r2SCAN+rVV10 predicts that an F atom (bonded to Si of the surface) of reacted hexafluorobutadiene (split into C5H3F5 (with CH3 from the slab, with no bond to the surface) and F (on Si)) on amorphous SiO2 with 4.1 Si-CH3 per nm² (coverage 0.69 per nm²) (remark: one small patch, and a learned potential made the glass; other products may be lower) has a distance from adsorbate F to the bonded surface Si atom of 1.57 Å and a perpendicular height above the outermost heavy atom of the adsorbate-free substrate of 0.1 Å. r2SCAN+rVV10 gives a surface F atom (bonded to Si, and to Hf of the adsorbate; level with the adsorbate-free surface's top heavy atom) beside reacted HfCl4 (split into Cl3FHf (with F from the slab, on F) and Cl (on Si)) on fluorine-terminated silicon (111) with one fluorine atom on each outermost silicon atom (adsorption density 0.87 nm⁻²) (remark: an idealized termination; other products may be lower) an interatomic distance between bonded F and Si atoms of 1.65 Å and a F–Hf bond length to the adsorbate of 2.49 Å.